Computed values

Within PBEsol ΔSCF on r²SCAN+rVV10 geometries, an N atom (bonded to 2 C and Sn; one of 2 alike) of intact adsorbed Sn(NMe2)4 on clean (-111) face of ZrO2 in the monoclinic phase (coverage 0.75 per nm²) (remark: not checked against measurements) is found to have a core-level N 1s binding-energy shift (relative to N bonded to 2 C and Sn in gaseous Sn(NMe2)4) of -1.04 eV.